Compound; Space group; Case; Theory; Remark; Static dielectric constant; experimental value
sodium peroxide; P-62m, #189; -1.6% biaxial strain parallel to (11-20); DFT (PBE); -; 5.8; -
cubic perovskite barium zirconate; -; uniaxial [111] strain of +2.4%; DFT-LDA; doubtful; 61.2; unstrained BaZrO3 (Pm-3m): static permittivity = 43 (ceramic, at 1 MHz)
K2TaNbO6; Fm-3m, #225; at p = 2.5 GPa; DFT-LDA; doubtful; 723.3; KTa0.50Nb0.50O3 (alloy): static permittivity = 290 (at 12.5 GHz, 350 nm film on R-plane sapphire, resonant cavity)
ceria (CeO2); -; +1% biaxial strain parallel to (001); DFT (PBEsol); doubtful: the differences between the cells may be largely numerical noise or rounding; 29.9; unstrained CeO2 (cubic, Fm-3m): static permittivity = 26
ordered Sc0.5Ga0.5N; P3m1, #156; +1.5% biaxial strain parallel to (11-20); DFT (PBEsol); -; 13.2; -
GeSiO4; Cmmm; +3% biaxial strain in the (001) plane; DFT (PBEsol); -; 15.8; -
Cd2HgF6; P-3m1, #164; -; DFT (PBEsol); -; 9.5; -
zinc-blende cadmium sulfide; F-43m, #216; uniaxial [001] strain of +1.5%; DFT (PBEsol); doubtful; 10.0; unstrained CdS (P63mc): static permittivity = 10
TiGeO4; Cmmm, #65; -; DFT (PBEsol); doubtful; 65.5; -
ordered ZnS0.5Te0.5; P-4m2, #115; -1% biaxial strain parallel to (001); DFT (PBE); doubtful; 11.3; -
alpha-gallium nitride; -; uniaxial [0001] strain of +1%; DFT (PBEsol); -; 10.5; unstrained GaN (wurtzite, P63mc): static permittivity = 8.9
layered hexagonal aluminum nitride; P6_3/mmc, #194; -; DFT (PBE); doubtful; 23.3; AlN (wurtzite, P63mc): static permittivity = 8.5 (approximate)
MgCd2ZnS4; I-4, #82; -; DFT (PBE); -; 9.0; -
ordered In0.5Al0.5P; P-4m2, #115; -; DFT (PBE); -; 12.2; -
double perovskite BYNO; -; uniaxial [111] strain of +1.5%; DFT (PBE); -; 87.7; unstrained Ba2YNbO6 (Fm-3m): static permittivity = 29 (ceramic, 300 K, at 4.9 GHz)
HfSe2; P21/c; +1% biaxial strain in the (100) plane; r2SCAN meta-GGA; doubtful; 22.6; unstrained HfSe2 (CdI2 type, P-3m1): static permittivity = 38.2 (in the basal plane, 298 K, from oscillator fit to reflectance, infrared reflectance)